DFT results

| formula | case | theory | remark | result |
|---|---|---|---|---|
| Si(110), with one F on each top Si atom | etch step F2(g) → F (on the site's neighbour Si) + F (on the site's own Si), with the surface's Si-Si parted (the first reaction of F2 near the Si-Si back bond of (*Si)(*SiF)2SiF), 1.25 nm² cell | HSE06-D3(BJ)//r2SCAN+rVV10 | r2SCAN+rVV10 missed its lab check on barriers; another bond may react more easily | E_act (adsorbed reactants → TS) 0.32 eV; transition-state energy relative to the separated reactants 0.29 eV; reverse activation energy 6.95 eV; E_a,overall (largest value of later-state energy minus earlier-state energy) 0.32 eV |
| otherwise unpassivated InSb(110) surface | reaction H* + H* → H2(g) (recombinative desorption) at two top atoms that face each other across a trough (In-H and Sb-H), 1.80 nm² cell | r2SCAN+rVV10 | this method missed its lab check on barriers | E_a 0.59 eV; reverse activation energy from the adsorbed products 1.30 eV |
| bare α-quartz SiO2(0001), closed by siloxane bridges | reaction Sn(NMe2)4 → Sn(NMe2)3* + NMe2* (dissociative adsorption), 1.44 nm² cell | rev-vdW-DF2//r2SCAN+rVV10 | r2SCAN+rVV10 missed its lab check on barriers; may be largely strain | barrier height referenced to the adsorbed state 3.30 eV; transition-state energy relative to the separated reactants 2.74 eV; overall kinetic barrier (largest cumulative energy climb between any state and a later one) 3.30 eV |
| bare AlN film surface, (10-10) orientation | reaction WF6 → WF5* + F* (dissociative adsorption), 0.93 nm² cell | rev-vdW-DF2//r2SCAN+rVV10 | r2SCAN+rVV10 missed its lab check on barriers; a lower path may exist | barrier height referenced to the adsorbed state 0.00 eV; transition-state energy relative to the separated reactants -3.52 eV |
| Ge(001) surface with a 2×1 surface unit cell and H termination | reaction Si3H8(g) + H* → Si2H5* + SiH4(g) (exchange with a surface group; the molecule's Si atom gives one of its own H atoms to the leaving group, and takes the surface's) at a surface Sn atom next to Ge, 2.56 nm² cell | rev-vdW-DF2//r2SCAN+rVV10 | not checked against measurements; a lower path may exist | barrier height referenced to the adsorbed state 1.63 eV; transition-state energy relative to the separated reactants 1.19 eV; reverse activation energy from the adsorbed products 1.95 eV; max(E_j − E_i) over all states i and later states j of the reaction path, including the desorbed state 1.63 eV |
| hydroxylated α-Al2O3(0001), with 15.3 bridging OH per nm² | reaction O-H* + O-Al(OH)2* → (O)2Al(OH)* + H2O (condensation; following O-H* + AlMe3 → O-AlMe2* + CH4 and then O-AlMe2* + H2O → O-AlMe(OH)* + CH4 and then O-AlMe(OH)* + H2O → O-Al(OH)2* + CH4; the grafted Al is bonded to one O and one OH of the surface), 1.37 nm² cell | HSE06-D3(BJ)//r2SCAN+rVV10 | not checked against measurements | E_a 0.77 eV; reverse activation energy relative to the adsorbed products 0.39 eV |
| Ta(110) with 0.8 F per nm² on its terrace | etch step *TaO + *F → TaOF(g) (the Ta is an adatom, and takes F from the terrace), 1.23 nm² cell | r2SCAN+rVV10 | not checked against measurements; a higher saddle may lie on the way | E_a 0.34 eV; reverse activation energy from the adsorbed products 0.69 eV; largest cumulative energy rise from any state to a later one on the reaction and desorption pathway 6.02 eV |
| hydrogen-covered germanium (110) surface | reaction GaCH3(g) + H* → GaH(CH3)* (insertion in a surface bond) at a surface Ge atom, 1.36 nm² cell | r2SCAN+rVV10 | not checked against measurements | barrier height referenced to the adsorbed state 0.38 eV; transition-state energy relative to the separated reactants -0.01 eV; reverse activation energy 1.57 eV; overall kinetic barrier (largest cumulative energy climb between any state and a later one) 0.38 eV |
| amorphous In2O3 | reaction In-O + H2 → In-H + H-O of one molecule with one In-O bond, at one 2.13 Å bond picked for a low transition state, with the attacked In bonded to 5 O, and the leaving O to 4 In at angles of 102°, 112° and 141° to the bond | PBE0-D3(BJ) on r2SCAN+rVV10 geometries | barely checked against measurements; a learned potential made the glass; other bonds change too; probably about 0.2 eV too low, to judge by coupled cluster on molecules; the search is unsure in glasses with a metal; reducing the cations instead may be far more favourable; next to no barrier is left with zero-point energy | E_TS − E(lowest state of the molecule beside the bond) 0.00 eV |
| hexagonal La2O3(0001) hydroxylated to 10.0 OH/nm² | reaction O-Ta(NMe2)4* + H2O → O-Ta(NMe2)3(OH)* + HNMe2 (co-reactant's ligand exchange; following O-H* + Ta(NMe2)5 → O-Ta(NMe2)4* + HNMe2; the grafted Ta is bonded to one O of the surface), 1.20 nm² cell | r2SCAN+rVV10 | this method missed its lab check on barriers; a higher saddle may lie on the way; the barrier may be largely the molecule's release from another site | barrier height referenced to the adsorbed state 0.83 eV; transition-state energy relative to the separated reactants -0.05 eV; reverse activation energy from the adsorbed products 0.98 eV |
| amorphous Si3N4 with 4.3 NH2 and 4.3 NH per nm² | etch step (*N)2(*NH)Si(NH2) + HF(g) → (*N)(*NH)SiF(NH2) + *NH (HF breaking the Si-N back bond (to *N), with a neighbouring group of the surface as the proton's relay), at the Si that starts bonded to N at 1.71, N at 1.71, N at 1.81 and N at 1.85 Å, whose 1.85 Å bond breaks, 1.16 nm² cell | rev-vdW-DF2//r2SCAN+rVV10 | r2SCAN+rVV10 missed its lab check on barriers; a higher saddle may lie on the way; its edge-sharing tetrahedra may be unusually reactive; one patch of a glass that a learned potential made; one site of one small amorphous model; the saddle covers only a later part of the step; the surface is metastable, as it has a lower form | activation barrier from an intermediate 1.03 eV; transition-state energy relative to the separated reactants -0.05 eV |
| amorphous AlOF | ligand transfer F* + HBr → Br* + HF, which hands Br to a top Al atom (originally bonded to 4 F and 2 O), 1.39 nm² cell | ωB97M-V//r2SCAN+rVV10 | r2SCAN+rVV10 missed its lab check on barriers; a higher saddle may lie on the way; one site of one small amorphous model; the barrier may be largely the molecule's release from another site; the starting site has a lower form | E(TS) − E(adsorbed state) 0.77 eV; transition-state energy relative to the separated reactants 0.23 eV; reverse activation energy from the adsorbed products 0.07 eV; largest cumulative energy rise from any state to a later one on the reaction and desorption pathway 0.83 eV |
| hydroxylated β-Ga2O3(010), with 5.8 terminal OH and 5.8 bridging OH per nm² | reaction O-H* + ZnEt2 → O-ZnEt* + C2H6 (first ligand exchange), 1.37 nm² cell | HSE06-D3(BJ)//r2SCAN+rVV10 | r2SCAN+rVV10 missed its lab check on barriers | E_act (adsorbed reactants → TS) 0.40 eV; transition-state energy relative to the separated reactants -0.52 eV; reverse activation energy relative to the adsorbed products 1.90 eV; overall barrier E_b (biggest climb from any state to a downstream state, up to and including desorption) 0.40 eV |
| otherwise unpassivated GaAs(110) surface | reaction AsH2C(CH3)3(g) + CH3* → AsHC(CH3)3* + CH4(g) (exchange with a surface group; the molecule's H atom bonds to the surface group's C atom, and the rest of the molecule stays on the surface) at a surface Ga atom, a neighbouring As bears H, 1.35 nm² cell | ωB97M-V//r2SCAN+rVV10 | not checked against measurements | barrier height referenced to the adsorbed state 1.48 eV; transition-state energy relative to the separated reactants 0.34 eV; reverse activation energy from the adsorbed products 1.48 eV |
| m-HfO2(-111) surface, adsorbate-free | reaction AlMe2(OiPr) → AlMe(OiPr)* + Me* (dissociative adsorption), 1.31 nm² cell | r2SCAN+rVV10 | this method missed its lab check on barriers; a lower path may exist | E_act (adsorbed reactants → TS) 0.61 eV; transition-state energy relative to the separated reactants -2.89 eV; reverse activation energy 0.29 eV |
| a-Na2Si2O5 | reaction Si-O + HF → Si-F + H-O of one molecule with one Si-O bond, at one 1.67 Å bond picked as typical, with the attacked Si bonded to 4 O, and the leaving O to 2 Si at an angle of 128° to the bond | PBE0-D3(BJ) on r2SCAN+rVV10 geometries | barely checked against measurements; a learned potential made the glass; other bonds change too; probably about 0.2 eV too low, to judge by coupled cluster on molecules; the search is unsure in glasses with a metal; the highest of 2 saddles; includes the molecule's move from another atom, where it may react more easily | E_TS − E(lowest state of the molecule beside the bond) 1.73 eV |
| pristine α-MoO3(010) | ligand transfer O* + POCl3 → O-POCl2* + Cl*, which hands Cl to a top Mo atom (originally bonded to 6 O), 1.29 nm² cell | r2SCAN+rVV10 | not checked against measurements; the slab may be too thin | E(TS) − E(adsorbed state) 2.15 eV; transition-state energy relative to the separated reactants 1.62 eV; reverse activation energy 1.44 eV; overall barrier height, max(E_j − E_i) for state j after state i 2.15 eV |
| InAs(110) (clean surface) | etch step *In + *AsH2 + HBr(g) → *In-Br + AsH3(g) (HBr turning AsH2 into AsH3; once the site has reacted with 2 HBr), 1.57 nm² cell | HSE06-D3(BJ)//r2SCAN+rVV10 | not checked against measurements; a higher saddle may lie on the way; a lower path may exist; the saddle covers only a later part of the step | E_act (adsorbed reactants → TS) 0.57 eV; transition-state energy relative to the separated reactants -0.05 eV |
| otherwise clean InN(10-10) | reaction SiH3* → SiH2* + H* (decomposition of an adsorbed fragment; the group's H moves to a surface N atom that is two bonds from its site, and its Si atom bonds to a surface In atom that is three or more bonds from its site) at two bonded surface atoms (In-H and N-SiH3), 1.61 nm² cell | HSE06-D3(BJ)//r2SCAN+rVV10 | r2SCAN+rVV10 missed its lab check on barriers | E_a 1.23 eV |
| LaF3(0001) | ligand transfer F* + SiCl4 → Cl* + SiFCl3, which hands Cl to a top La atom (originally bonded to 9 F), 1.33 nm² cell | RPBE//r2SCAN+rVV10 | r2SCAN+rVV10 missed its lab check on barriers; other bonds change too | barrier height measured from the initial state of the reaction path 0.68 eV |
| GaN(10-10), with one NH2 on each top Ga and one H on each top N | reaction N-H* + WF6 → N-WF5* + HF (first ligand exchange), 0.99 nm² cell | rev-vdW-DF2//r2SCAN+rVV10 | r2SCAN+rVV10 missed its lab check on barriers; other bonds change too | E_act (adsorbed reactants → TS) 0.86 eV; transition-state energy relative to the separated reactants -0.41 eV; reverse activation energy relative to the adsorbed products 1.06 eV |
| otherwise clean AlAs(001)-c(4×4)β | reaction C2H5* → H* + C2H4(g) (β-hydride elimination; the group's β H atom goes to the As atom that bore the alkyl) at the two atoms of one dimer (As-C2H5 and bare As), the dimer is the middle one of its block, 1.28 nm² cell | RPBE//r2SCAN+rVV10 | not checked against measurements; other bonds change too; the surface rearranged as it relaxed | forward barrier from the beginning of the reaction path 1.55 eV; reverse activation energy from the adsorbed products 0.52 eV |
| otherwise clean GaN(10-10), one Sc in the nearest like top site (not bonded to the site) | reaction CH3* + H* → CH4(g) (recombinative desorption) at two bonded surface atoms (Ga-CH3 and N-H), 1.32 nm² cell | HSE06-D3(BJ)//r2SCAN+rVV10 | r2SCAN+rVV10 missed its lab check on barriers | E_a 2.49 eV; reverse activation energy from the adsorbed products 1.23 eV |
| borophosphosilicate glass (BPSG) with 3 B and 2 P atoms per 14 Si atoms (Si28B6P4O75 cell) | reaction B-O + HBr → B-Br + H-O of one molecule with one B-O bond, at the bond with the lowest transition state found | r2SCAN on r2SCAN+rVV10 geometries | barely checked against measurements; the glass is a bond-switching model; probably about 0.2 eV too low, to judge by coupled cluster on molecules; the attacked bond doesn't fully break | E_TS − E(lowest state of the molecule beside the bond) 1.07 eV |